Computed values

Within GGA-PBEsol, Zn2Hg2Se3Te [Pm] (+2.4% uniaxial strain along [100]) is found to have a lattice parameter along the a axis of 7.174 Å, a unit-cell parameter b of 4.176 Å, a c lattice constant of 7.220 Å, a crystallographic density Dx of 6.881 g/cm³, an average nearest-neighbor distance of 2.553 Å and a distance from tellurium to the closest atom in its first coordination shell of 2.639 Å.

Ge2BiSbTe5 [Cm] was studied in PET-OMat-S (machine-learned potential), where its formation energy equals -0.10 eV atom⁻¹.

Be₂Zn₂SeSTe₂ [#156] was studied in HSE06@PBE, where its theoretical lowest direct bandgap equals 1.881 eV.

Within PET-OMat-S (machine-learned potential), Sn3Si4C5Ge2 [Cm] is found to have a formation energy of 0.39 eV atom⁻¹.